First-principles data

Formula, Case, Functional, Remark, Result
amorphous In-Zn oxide (In:Zn = 1:1), "Zn atom (bonded to 4 O; 2.69 Å from the defect) at interstitial H (charge -1; as a hydroxyl; nearest metals In at 2.6 Å, Zn at 2.6 Å, In at 2.6 Å, Zn at 2.7 Å and In at 2.9 Å)", LAK on r²SCAN geometries, "such values missed their lab check; a learned potential made the glass; it may ionize in a larger cell; metals trap two of the electrons, and in HSE06 such forms are almost never as stable as charge +1", ⁶⁷Zn NMR quadrupolar coupling parameter C_Q 24.3 MHz
InGaZnO₄ quenched into the amorphous state at 3 K ps⁻¹, "Zn atom (bonded to 4 O; 3.06 Å from the defect) at an O vacancy holding one H (charge -1; as H on metal; the missing O was bonded to 1 Ga and 3 Zn; nearest metals Zn at 2.0 Å, Ga at 2.0 Å, In at 2.1 Å, Zn at 2.8 Å and Ga at 2.9 Å)", r2SCAN meta-GGA, "such values missed their lab check; a learned potential made the glass; metals trap two of the electrons, and in HSE06 such forms are almost never as stable as charge +1", ⁶⁷Zn NMR quadrupolar coupling parameter C_Q 16.9 MHz; electric field gradient asymmetry parameter 0.81
non-crystalline In–Ga–Zn oxide with [In]:[Ga]:[Zn] = 5:1:3, "Zn atom (bonded to 4 O; 2.81 Å from the defect) at interstitial H (charge -1; as H on metal; nearest metals Zn at 1.7 Å, Ga at 1.7 Å, Zn at 2.8 Å, Zn at 2.9 Å and Ga at 3.1 Å)", HSE06 on r²SCAN geometries, such values missed their lab check; a learned potential made the glass; usually not the lowest form at this charge; includes a lasting rearrangement of the glass, ⁶⁷Zn NMR quadrupolar coupling parameter C_Q -30.0 MHz
non-crystalline In–Ga–Zn oxide with [In]:[Ga]:[Zn] = 5:1:6, "Zn atom (with a share of the trapped electrons; neighbours O at 1.91, 2.12 and 2.13 Å; nearest metal Zn at 2.39 Å; 4.11 Å from the defect) at interstitial H (charge -1; as a hydroxyl; nearest metals Zn at 2.3 Å, Zn at 2.4 Å, Zn at 2.8 Å, Zn at 2.8 Å and In at 2.8 Å)", r2SCAN meta-GGA, "such values missed their lab check; a learned potential made the glass; it may ionize in a larger cell; metals trap two of the electrons, and in HSE06 such forms are almost never as stable as charge +1; includes a lasting rearrangement of the glass", ⁶⁷Zn NMR quadrupolar coupling parameter C_Q -23.0 MHz; electric field gradient asymmetry parameter 0.30
non-crystalline In–Ga–Zn oxide with [In]:[Ga]:[Zn] = 2:3:1, "Zn atom (neighbours O at 1.93, 2.12 and 2.18 Å; H at 1.56 Å; nearest metal Ga at 3.01 Å; 1.56 Å from the defect) at interstitial H (charge -1; as H on metal; nearest metals Zn at 1.6 Å, Ga at 2.6 Å, Ga at 2.7 Å, Ga at 3.1 Å and Ga at 3.1 Å)", HSE06 on r²SCAN geometries, such values missed their lab check; a learned potential made the glass; usually not the lowest form at this charge, ⁶⁷Zn NMR quadrupolar coupling parameter C_Q -43.4 MHz; electric field gradient asymmetry parameter 0.40
amorphous In-Ga-Zn oxide (In:Ga:Zn = 2:1:3), "Zn atom (neighbours O at 1.91, 1.97 and 2.08 Å; H at 1.61 Å; nearest metal Zn at 3.03 Å; 1.61 Å from the defect) at an O vacancy holding one H (charge -1; as H on metal; the missing O was bonded to 2 In and 1 Zn; nearest metals Zn at 1.8 Å, In at 2.1 Å, In at 2.3 Å, In at 3.3 Å and In at 3.4 Å)", r2SCAN meta-GGA, "such values missed their lab check; a learned potential made the glass; metals trap two of the electrons, and in HSE06 such forms are almost never as stable as charge +1; includes a lasting rearrangement of the glass; the sign means little, as η is near 1", ⁶⁷Zn NMR quadrupolar coupling parameter C_Q 25.5 MHz; electric field gradient asymmetry parameter 0.89
a-In-Zn-O (cation ratio In:Zn = 1:3), "Zn atom (bonded to 4 O at 1.93 to 2.06 Å), pristine, quenched model 3", HSE06 on r²SCAN geometries, such values missed their lab check; a learned potential made the glass, ⁶⁷Zn NMR quadrupolar coupling parameter C_Q -14.7 MHz
amorphous In-Zn oxide (In:Zn = 1:2), "Zn atom (bonded to 4 O; 3.63 Å from the defect) at an O vacancy holding one H (charge -1; as H on metal; the missing O was bonded to 2 In and 2 Zn; nearest metals Zn at 1.9 Å, Zn at 2.0 Å, In at 2.2 Å, In at 2.4 Å and Zn at 3.3 Å)", HSE06 on r²SCAN geometries, "such values missed their lab check; a learned potential made the glass; it may ionize in a larger cell; metals trap two of the electrons, and in HSE06 such forms are almost never as stable as charge +1", ⁶⁷Zn NMR quadrupolar coupling parameter C_Q 21.9 MHz
a-Ga-Zn-O (cation ratio Ga:Zn = 2:1), "Zn atom (bonded to 4 O; 3.61 Å from the defect) at an O vacancy holding one H (charge +1; as H on metal; the missing O was bonded to 3 Ga; nearest metals Ga at 1.9 Å, Ga at 2.4 Å, Ga at 2.6 Å, Ga at 3.0 Å and Zn at 3.3 Å)", HSE06 on r²SCAN geometries, such values missed their lab check; a learned potential made the glass; includes a lasting rearrangement of the glass, ⁶⁷Zn NMR quadrupolar coupling parameter C_Q -36.0 MHz
non-crystalline In–Ga–Zn oxide with [In]:[Ga]:[Zn] = 10:1:1, "Zn atom (bonded to 4 O; 2.74 Å from the defect) at an O vacancy (charge +2; the missing O was bonded to 3 In and 1 Zn; nearest metals In at 2.5 Å, In at 2.5 Å, In at 2.6 Å, Zn at 2.7 Å and In at 3.3 Å)", LAK on r²SCAN geometries, such values missed their lab check; a learned potential made the glass, ⁶⁷Zn NMR quadrupolar coupling parameter C_Q 30.2 MHz
non-crystalline In–Ga–Zn oxide with [In]:[Ga]:[Zn] = 1:2:1, "Zn atom (bonded to 5 O; 3.59 Å from the defect) at an O vacancy holding one H (charge +1; as H on metal; the missing O was bonded to 1 In, 2 Ga and 1 Zn; nearest metals Ga at 1.8 Å, Ga at 2.1 Å, In at 2.2 Å, Zn at 2.4 Å and Zn at 3.6 Å)", HSE06 on r²SCAN geometries, such values missed their lab check; a learned potential made the glass, ⁶⁷Zn NMR quadrupolar coupling parameter C_Q -31.8 MHz
a-Ga-Zn-O (cation ratio Ga:Zn = 1:1), "Zn atom (bonded to 4 O; 3.70 Å from the defect) at an O vacancy holding one H (charge +1; as H on metal; the missing O was bonded to 2 Ga and 1 Zn; nearest metals Zn at 1.9 Å, Ga at 2.1 Å, Ga at 2.2 Å, Ga at 3.2 Å and Zn at 3.2 Å)", LAK on r²SCAN geometries, such values missed their lab check; a learned potential made the glass, ⁶⁷Zn NMR quadrupolar coupling parameter C_Q 23.3 MHz